Calculated properties

Q: What does r2SCAN give for orthorhombic Al2BaGe (space group Pmmn)?
A: The mass per unit volume is 4.39 g/cm³, the ΔE vs. competing phases is 51 meV per atom, the atomisation energy per atom is 3.68 eV per atom and the DOS at the Fermi level is 0.31 per eV per atom.

Q: What does r2SCAN+rVV10 give for CoHf2Se6 (space group P-31m)?
A: The mass per unit volume is 7.08 g/cm³, the ΔE vs. competing phases is 133 meV per atom, the atomisation energy per atom is 4.86 eV per atom and the DOS at the Fermi level is 0.45 per eV per atom.

Task: estimate the r2SCAN+rVV10 result for triclinic GaCuGeP3 (space group P1).
Answer: mass per unit volume 4.45 g/cm³, ΔE vs. competing phases 65 meV per atom and atomisation energy per atom 3.85 eV per atom

Q: What does r2SCAN give for cubic Bi3SnPt4HfY3 (space group P-43m)?
A: The mass per unit volume is 11.29 g/cm³, the atomisation energy per atom is 5.39 eV per atom and the DOS at the Fermi level is 0.01 per eV per atom.

Q: What does r2SCAN+U give for triclinic MoHf2O6 (space group P-1)?
A: The mass per unit volume is 9.06 g/cm³ and the ΔE vs. competing phases is 76 meV per atom.

Task: estimate the r2SCAN+rVV10 result for rhombohedral TiPdS2 (space group R3m).
Answer: mass per unit volume 5.34 g/cm³, ΔE vs. competing phases 60 meV per atom, atomisation energy per atom 4.99 eV per atom and DOS at the Fermi level 0.15 per eV per atom

Q: What does r2SCAN+rVV10 give for RhTaMoO7 (space group P-1)?
A: The mass per unit volume is 7.24 g/cm³, the ΔE vs. competing phases is 20 meV per atom and the atomisation energy per atom is 6.17 eV per atom.

Q: What does r2SCAN+rVV10 give for LiAl2SbO6 (space group Pmn21) (no spin)?
A: The mass per unit volume is 4.82 g/cm³ and the atomisation energy per atom is 5.49 eV per atom.